Computed values

PBEsol ΔSCF on HSE06 geometries gives an O atom (bonded to 2 Si at 1.60 to 1.61 Å with an angle of 131°; 4.4 Å from the defect's centre; 2.0 Å into the amorphous SiO2 from the interface) at an O vacancy (charge +2; 0.7 Å into the amorphous SiO2 from the interface) in a stack of orthorhombic Hf0.5Zr0.5O2(100) on amorphous SiO2 (remark: atoms' shifts narrowly missed their lab check; one small model of the interface; the alloy is an ordered stand-in; atoms move off their sites; includes this model's interface dipole) a final-state relaxation contribution to the O 1s binding energy shift relative to the average for atoms inside pristine orthorhombic Hf₀.₅Zr₀.₅O₂ of 1.49 eV. r2SCAN ΔSCF predicts that a vacant silicon site adjacent to a fluorine atom occupying an oxygen lattice site in alpha-quartz silicon(IV) oxide (P3₂21, No. 154) (charge +1, atom: O with 2 O at 1.42 to 1.49 Å, part of the defect) (remark: such values missed their lab check) has a ΔEB(O 1s) due to final-state effects (vs. the pristine host) of -0.71 eV.